Calculated properties

When the loss of one H atom from adsorbed CH3CH2CHCH2 to the Ru(10-11) surface, leaving CH3CHCHCH2* and H* is calculated with optB88-vdW//rev-vdW-DF2 (remark: the same calculation in rev-vdW-DF2 missed its lab check), the reaction barrier measured from the adsorbed reactant is 0.19 eV and the transition-state energy referenced to the vapor-phase reactant is -1.44 eV. We ran RPBE//rev-vdW-DF2 on SiH3N(CH3)2* → N(CH3)2* + SiH3* on Mo(110) (remark: it probably has a faster way to split) and found that its reaction barrier measured from the adsorbed reactant is 0.46 eV and its transition-state energy referenced to the vapor-phase reactant is -1.29 eV.